{"formula": "trigonal BaAl2Ge2O8", "sg": "P-3", "xc": "SCAN", "remark": "doubtful: it includes the strain energy of another functional's geometry", "E_form [eV per atom]": -2.7}
{"formula": "rhombohedral Cd2In2O5", "sg": "R3m", "xc": "HSE06", "E_form [eV per atom]": -1.3}
{"formula": "orthorhombic WSiC2", "sg": "Pmc21", "xc": "vdW-DF3-opt2", "E_form [eV per atom]": 0.3}
{"formula": "tetragonal Au2MgSiTe4", "sg": "I-4", "xc": "LDA", "E_form [eV per atom]": -0.2}
{"formula": "Ba6S5Te", "sg": "C2/m", "xc": "PET-OMAD-S (machine-learned potential)", "E_form [eV per atom]": -2.0}
{"formula": "CoNiGeSi", "sg": "Pmn21", "xc": "r2SCAN", "E_form [eV per atom]": -0.3}
{"formula": "orthorhombic ordered In0.5Al0.5P0.25As0.75", "sg": "Pmm2", "xc": "PBEsol", "E_form [eV per atom]": -0.3}
{"formula": "orthorhombic SnGe5", "sg": "Imm2", "xc": "rSCAN", "E_form [eV per atom]": 0.0}
{"formula": "tetragonal TaSi", "sg": "I41/amd", "xc": "PET-MAD-S 1.6 (machine-learned potential)", "remark": "doubtful: it relaxed to a cell whose proportions differ from the given one's by over 8%", "E_form [eV per atom]": -0.2}
{"formula": "monoclinic PtPdIn", "sg": "C2/m", "xc": "r2SCAN+SOC", "E_form [eV per atom]": -0.5}
{"formula": "WRh3Al4", "sg": "Pmmm", "xc": "r2SCAN", "E_form [eV per atom]": -0.8}
{"formula": "monoclinic ZnMoO4 (zinc molybdenum oxide)", "sg": "C2/c", "xc": "HSE06", "E_form [eV per atom]": -1.7, "expt.": "ZnMoO4 (P-1): formation enthalpy -1139.7 kJ/mol"}
{"formula": "BaEu4Sc", "sg": "P4/mmm", "xc": "PET-OMat-S (machine-learned potential)", "E_form [eV per atom]": 0.1}
{"formula": "FeSi-type PtAl", "xc": "TM", "remark": "doubtful: it includes the strain energy of another functional's geometry", "E_form [eV per atom]": -1.0, "expt.": "formation enthalpy -47.95 kcal/mol, or -1.04 eV/atom (298 K)"}
{"formula": "cubic LiTiRuP", "sg": "F-43m", "xc": "optPBE-vdW", "E_form [eV per atom]": -0.7}
{"formula": "HfZrZn2", "sg": "P4mm", "xc": "HSE06", "E_form [eV per atom]": -0.2}